At the r²SCAN+rVV10 level, GeSe (Pnma) shows an exfoliation energy per unit area of 29.7 meV Å⁻², an energy cost per atom of exfoliating a layer of 128 meV atom⁻¹, an ionisation energy of the monolayer of 5.00 eV and a monolayer electron affinity χ of 3.38 eV. According to r²SCAN+rVV10 with HSE06 band edges, fluorine on the tellurium site (F_Te) in Cd2MgTe3 (Cc) (Wyckoff 4a (0.38, 0.42, 0.13), at the chemical potential limit that most favors the defect) has an energy of defect formation with the Fermi level at the gap centre of 1.64 eV. At the HSE06 level, the (100) surface plane of rubidium tetrafluoroborate (RbBF4) (Pnma) (top layer Rb, then F, from the bulk band edges) shows an ionization potential of 9.61 eV. According to r2SCAN, the (01-12) surface of calcite-type InBO3 (R-3c) (ending in half a plane of BO over O) has a Δz of surface O (positive away from the slab center) of -0.22 angstrom and a Δz of surface B (positive away from the slab center) of -0.62 angstrom. According to r²SCAN+rVV10 with HSE06 band edges, O on N's site in C12H16CaK2N12O16 (C2/m) (site 4g at 0 0.15 0) has a zero-phonon transition energy for hole capture by the q = -1 defect of 3.88 eV, a d_FC (hole capture, initial charge state -1) of 2.57 eV, a mean phonon energy E_ph for capture of a hole by the -1 charge state of 80 meV, a ΔE_b (classical, nonradiative hole capture, q = -1) of 0.17 eV, an emission peak energy for radiative hole capture in charge state -1 of 1.31 eV and an emission FWHM at room temperature for hole capture in charge state -1 of 1.12 eV. At the HSE06 level, lithium on the strontium site (Li_Sr) in Sr3B6O11F2 (P2_1) (at (0.02, 0, 0.24), Wyckoff 2a) (remark: further charges may be stable) shows an acceptor level (0/−1) above E_v of 0.92 eV and an acceptor level (0/−1) below E_c of 6.32 eV. According to r²SCAN+rVV10 with HSE06 band edges, a phosphorus vacancy defect (Vac_P) in InRbCs2P2 (Ibam) (in the growth regime where the defect forms most readily) has an energy of defect formation with the Fermi level at the gap centre of 0.73 eV. At the r²SCAN+U level, the (110) surface of MgFeF4 (Cmmm) (ending in F over Mg and, on the other side, ending in F over Fe) shows a mean specific surface energy of 0.88 J/m2, a position of filled surface states above the valence band edge of 0.29 eV and a mean tensile surface stress τ (in-plane average) of 0.6 N/m. At the r²SCAN+U level, the (001) surface plane of BaFe2P4O14 (P-1) (top layer O, then PO) shows a Δz of surface O (positive away from the slab center) of 0.09 angstrom. At the HSE06 level, a silicon–fluorine defect pair (Si_Ga–F_O) in IGZO (InGaZnO4) (P2/m) (ordered alloy) (remark: shallow levels aren't counted) shows a most favorable charge state for all E_F from VBM to CBM of 2 e. According to DD-RSH-CAM, a sulfur-on-zinc antisite defect (S_Zn) in Zn4P6N12S (I-43m) has an acceptor level (0/−1) above E_v of 3.10 eV, an acceptor level (0/−1) below E_c of 3.74 eV, a double acceptor level (−1/−2) above E_v of 3.50 eV and a double acceptor level (−1/−2) below E_c of 3.35 eV. According to HSE06, a copper vacancy defect (Vac_Cu) in Al2CuAgTe4 (I-42m) has an acceptor level (0/−1) above E_v of 0.07 eV and an acceptor level (0/−1) below E_c of 1.42 eV.